First-principles data

formula & space group & system & theory & remark & result & measured \\
\hline
IrO$_{4}$Ta & Cmmm & - & PBE & - & mean atomic volume 11.5 A^3/atom & - \\
BiO$_{6}$Sr$_{2}$Ta & P4/mmm & - & vdW-DF2 & doubtful: it includes the strain energy of another functional's geometry & formation energy from the elements -2.68 eV atom⁻¹ & - \\
chalcopyrite zinc germanium arsenide & - & uniaxial strain ∥ [001]: -2% & PBE & - & lattice parameter a 5.793 Å; unit-cell parameter c 11.14 Å; ρ$_{calc}$ 5.115 g/cc; nearest-neighbor distance averaged over all atoms 2.475 Å; d$_{min}$(As–first shell) 2.474 Å; longest As–X distance (X = first-shell neighbor) 2.479 Å & unstrained ZnGeAs2 (chalcopyrite, I-42d): a = 5.672, c = 11.153 Å (298 K), density = 5.32 g/cm³ \\
Se$_{4}$SnZr & C2/m & uniaxial strain ∥ [001]: +2% & r2SCAN+D3(BJ) & - & longest Se–X distance (X = first-shell neighbor) 2.785 Å; mean transverse normal strain -0.585 % & - \\
omeiite (OsAs2) & Pnnm & - & PBEsol & - & theoretical direct band gap 0.937 eV & - \\
Li3As & P6/mmm & - & PBE & - & hole conductivity effective mass (directional harmonic mean) 0.583 m0 & - \\
Co2HfSi2 & I4/mmm & +2.4% uniaxial strain along [001], other dimensions held & PBEsol & - & theoretical band gap 0.00 eV & - \\
BiK$_{2}$O$_{6}$Ta & Amm2 & - & PBEsol & - & formation energy from the elements -1.95 eV atom⁻¹ & - \\
GeSi$_{2}$ & P3m1 & -1.6% biaxial strain parallel to (11$\bar{2}$0) & GFN1-xTB (tight binding) & - & theoretical band gap 0.16 eV & - \\
CrN$_{2}$Zr & P$\bar{6}$m2 & - & WC & not the ground state & formation energy from the elements -1.26 eV atom⁻¹ & - \\
CO$_{6}$Ti$_{2}$ & C2 & - & PBEsol & - & avg. NN distance at the Ti site (4 neighbors) 1.812 Å & - \\
alpha-tungsten disilicide & - & -1.5% biaxial strain parallel to (100) & revPBE & - & lowest zone-center optical phonon frequency (negative if imaginary) 258.4 1/cm & - \\
GeN$_{4}$Sn$_{2}$ & P2$_{1}$/m & - & AM05 & - & mean atomic volume 15.5 A^3/atom & - \\
As$_{4}$Li$_{4}$NiPd & C2/m & -1% biaxial strain parallel to (001) & LDA & - & mean atomic volume 16.3 A^3/atom & - \\
CoPW & Pnma & uniaxial strain ∥ [010]: -0.5% & r2SCAN & - & lattice parameter a 5.771 Å; lattice constant b 3.710 Å; unit-cell parameter c 6.692 Å; ρ$_{calc}$ 12.69 g/cc; nearest-neighbor distance averaged over all atoms 2.235 Å; d$_{min}$(Co–first shell) 2.171 Å & - \\
WMo3N2 & C2/m & +2% biaxial strain in the (010) plane & r2SCAN & - & longest N–X distance (X = first-shell neighbor) 2.175 Å; ε$_{⊥}$ (normal to the (010) plane) -1.149 % & - \\
CGeSi$_{2}$ & P$\bar{4}$m2 & - & PET-OMAD-S (machine-learned potential) & - & formation energy from the elements 0.24 eV atom⁻¹ & - \\
MgO$_{2}$Sn & P4mm & - & PBE+D3(BJ) & - & theoretical band gap 1.48 eV & - \\
4H-SiC & P63mc & at 6 GPa & GW (G₀W₀@PBE) & - & theoretical direct band gap 4.359 eV & SiC (3C, F-43m) at ambient pressure: smallest direct gap = 6.0 eV (298 K) \\
MoRu$_{2}$ & Fd$\bar{3}$m & - & RPBE & - & electronic density of states near the Fermi level (within about 0.2 eV) 1.415 states/eV per atom & - \\
Pt2S2SeTe & C2/m & +1% uniaxial strain along [010] & rev-vdW-DF2 & - & theoretical band gap 0.00 eV & - \\
γ-silicon nitride & Fd$\bar{3}$m & (110)-plane biaxial strain: +1.6%, cell clamped out of plane & r2SCAN & - & conduction-band effective mass 0.38 m0 & Si3N4 (amorphous): electron mass = 0.5 m_e (film, approximate value) \\
CoFe & Cmmm & - & MS2 & - & electronic density of states near the Fermi level (within about 0.2 eV) 0.526 states/eV per atom; Fermi velocity averaged over the Fermi surface 5.430 10⁵ m/s; spin polarisation of the electronic states near the Fermi level -42.40 %; maximum local spin moment 2.629 μ_B & CoFe (CuZn type, Pm-3m): ordered moment = 3 μB (for Fe, ordered state) \\
InSc2BN4 & Cm & +0.75% biaxial strain in the (010) plane & r2SCAN & - & conduction-band effective mass 0.21 m0 & - \\